Simulation summary

Formula	Space group	System	Method	Remark	Result
PbNbO$_{3}$	Pm$\bar{3}$m	point defect V$_{\mathrm{Nb}}^{×}$, 40-site supercell, all Δμ = 0 relative to the elemental phases	MACE-MPA-0 (machine-learned potential)	-	formation energy 0.77 eV
InGa$_{2}$TeSe$_{2}$	P1	point defect Br$_{\mathrm{Se}}$ (site 4 of 4), 1 of 12 replaced	HSE06+D3(BJ)	-	substitution energy 1.17 eV
Ti$_{2}$CoCu	P4mm	point defect V$_{\mathrm{Ti}}^{×}$ (site 3 of 6), 48-atom supercell	DFT-PBEsol	-	mean outward shift of the defect site's first shell of neighbours -0.154 Å; largest shift of a host atom 0.442 Å
Zr2N2S	P-3m1	P substituting for N, 1 in 12	DFT-HSE06	doubtful: it includes the strain energy of another functional's geometry	substitution energy 3.99 eV
HfZr$_{2}$Fe$_{9}$	R$\bar{3}$m	-	DFT-r2SCAN	-	net magnetic moment 1.50 μB/atom
Sb$_{2}$SeTe$_{2}$	P$\bar{1}$	freestanding sheet, 1 monolayer	MGGAC	-	electron affinity 4.19 eV
Ti3W3Al2	R32	(10-10) surface, 4.1 Å film	SevenNet-l3i5 (machine-learned potential)	-	surface energy 2.32 J/m2
Ag$_{3}$In	C2/m	point defect Ge$_{\mathrm{In}}$, 1 of 8 replaced	PET-OMat-S (machine-learned potential)	-	substitution energy 0.66 eV
Fe$_{8}$Co$_{2}$Si	C2/m	(100) surface, 6.9-Å-thick slab	HISS	-	density of states within about 0.2 eV of the Fermi level 0.237 states/eV per atom; spin polarisation near the Fermi level -37.61 %; largest spin moment on one atom 3.265 μB
Ta$_{2}$N (ditantalum nitride)	P$\bar{3}$1m	point defect P$_{\mathrm{N}}$ (site 2 of 2), 1 of 9 replaced	TM	-	density of states within about 0.4 eV of the Fermi level 0.391 states/eV per atom
CoNi3Cu4	R3m	(11-20) surface, 4.9 Å film	DFT-r2SCAN	-	net magnetic moment 0.49 μB/atom
Ru$_{3}$GeSi$_{2}$	P4/mmm	(110) surface, 4.2-Å-thick slab	DFT (LDA)	doubtful: it includes the strain energy of another functional's geometry	surface energy 2.08 J/m2
SnSi$_{3}$C	R3m	(11$\bar{2}$0) surface, 7.4-Å-thick slab	optPBE-vdW	doubtful: it includes the strain energy of another functional's geometry	surface energy 0.82 J/m2
CsK$_{2}$AsO$_{4}$	I$\bar{4}$2m	(100) surface, 12.7-Å-thick slab	DFT-PBEsol	-	ionization energy 5.23 eV
ordered CaCd$_{0.75}$Hg$_{0.25}$Ge	I$\bar{4}$2m	-	PET-OMat-S (machine-learned potential)	-	transverse speed of sound in a polycrystal 2.130 km/s; elastic Debye temperature 243.0 K
Sc$_{4}$FeAl$_{3}$	P4/mmm	(110) surface, 4.5-Å-thick slab	DFT-r2SCAN	doubtful: it includes the strain energy of another functional's geometry	surface energy 1.41 J/m2